{"compound": "BaB2S4", "space_group": "Cc", "system": "600 K", "method": "DFT-r2SCAN", "lattice thermal conductivity [W m-1 K-1]": 0.82, "lattice thermal conductivity κl in the absence of isotopic disorder [W m-1 K-1]": 0.84, "lattice thermal conductivity of a polycrystal with 100 nm grains [W m-1 K-1]": 0.74, "lattice heat diffusivity [mm²/s]": 0.47, "heat capacity at constant volume (Cv) [MJ/(m³ K)]": 1.76, "heat-capacity-weighted relative anharmonic linewidth (% of phonon frequency)": 5.6}